## rutile TiO2 [P42/mnm], Br on O's site
HSE06 hybrid DFT results
distance between Br and its nearest neighbor Ti in the +1 charge state: 2.39 angstrom
displacement of Br from the lattice site in charge state +1: 0.34 angstrom
distance between Br and its nearest neighbor Ti in the 0 charge state: 2.39 angstrom
displacement of Br from the lattice site in charge state 0: 0.35 angstrom